DFT results

| Formula | Symmetry | Functional | Adsorption energy of N by RPBE [eV] | Adsorption energy of O by RPBE [eV] | Adsorption energy of N less that of O by RPBE [eV] |
|---|---|---|---|---|---|
| NiRuP(112̄1) surface | P6̄2m | RPBE | 0.28 | 0.66 | -0.38 |